Simulation summary

Pd$_2$BiO$_4$ (palladium bismuth oxide) (P-1, no. 2) was studied in HSE06, where its average DOS within approximately ±0.4 eV of the Fermi level equals 0.014 states/eV per atom.
Within LDA, YSc$_2$S$_3$ (yttrium scandium sulfide) (P-3m1, no. 164) is found to have an average DOS within approximately ±0.4 eV of the Fermi level of 0.525 states/eV per atom.
Within optB88-vdW, intermetallic Zr$_2$Ag (I4/mmm, no. 139) is found to have an average DOS within approximately ±0.4 eV of the Fermi level of 0.815 states/eV per atom.
Within mBEEF, a neutral Te monovacancy ($\mathrm{V_{Te}}$) (site 1 of 2) in La$_8$SbP$_3$Te$_4$ (R-3m, no. 166) (32-atom host supercell) is found to have an average DOS within approximately ±0.4 eV of the Fermi level of 0.499 states/eV per atom.
Cu$_2$ZnSnSe$_3$Te (Cm, no. 8) was studied in HSE06, where its average DOS within approximately ±0.4 eV of the Fermi level equals 0.018 states/eV per atom.
Substitutional P on the O site ($\mathrm{P_{O}}$) in niobium monoxide (Pm-3m, no. 221) (with 4.17% phosphorus) was studied in PBEsol, where its average DOS within approximately ±0.4 eV of the Fermi level equals 0.398 states/eV per atom.
Within LDA, substitutional Hf on the Ti site ($\mathrm{Hf_{Ti}}$) (site 1 of 2) in D024 TiPd$_3$ (substituted fraction x = 1/12) is found to have an average DOS within approximately ±0.4 eV of the Fermi level of 0.529 states/eV per atom.
Within r²SCAN+SOC, a neutral In vacancy in ZrAuInSn (Pmmm) (32-atom cell) is found to have an average DOS within approximately ±0.4 eV of the Fermi level of 0.396 states/eV per atom.
Within LDA, Zr$_6$FeSb$_2$ (zirconium iron antimonide) (P31m, no. 157) is found to have an average DOS within approximately ±0.4 eV of the Fermi level of 0.993 states/eV per atom.
Within PBEsol, intermetallic CaAuZn$_3$ (C2/c, no. 15) is found to have an average DOS within approximately ±0.4 eV of the Fermi level of 0.437 states/eV per atom.
Substitutional Sb on the Ge site ($\mathrm{Sb_{Ge}}$) in Mg$_2$Ir$_5$B$_2$Ge (P4/mbm, no. 127) (substituted fraction x = 1/4) was studied in HSE06, where its average DOS within approximately ±0.4 eV of the Fermi level equals 0.112 states/eV per atom.
Substitutional Ta on the Ca site ($\mathrm{Ta_{Ca}}$) in Ca$_3$AlO (calcium aluminum oxide) (Pm-3m, no. 221) (substituted fraction x = 1/24) was studied in r²SCAN+SOC (remark: doubtful), where its average DOS within approximately ±0.4 eV of the Fermi level equals 0.416 states/eV per atom.
A neutral Zn vacancy (next to 10 Zn) in YNiZn11 (P-1) (26-atom cell) was studied in WC, where its average DOS within approximately ±0.4 eV of the Fermi level equals 0.406 states/eV per atom.
Substitutional Zr on the Ir site ($\mathrm{Zr_{Ir}}$) in B2 IrAl (substituted fraction x = 1/16) was studied in r²SCAN+D3(BJ), where its average DOS within approximately ±0.4 eV of the Fermi level equals 0.414 states/eV per atom.
Within PBEsol, substitutional Zn on the Au site ($\mathrm{Zn_{Au}}$) (next to 6 Bi and 2 Cu) in intermetallic Au$_2$Cu$_4$Sn$_3$Bi$_3$ (P3m1, no. 156) (substituted fraction x = 1/6) is found to have an average DOS within approximately ±0.4 eV of the Fermi level of 0.405 states/eV per atom.
Within r2SCAN, substitutional P on the Se site ($\mathrm{P_{Se}}$) (next to 1 Ti and 2 W) in W$_2$TiMoSe$_8$ (tungsten titanium molybdenum selenide) (Pmm2, no. 25) (substituted fraction x = 1/16) (remark: doubtful: the average over energy may be far from the value at the Fermi level itself, and can even change the other way) is found to have an average DOS within approximately ±0.4 eV of the Fermi level of 0.304 states/eV per atom.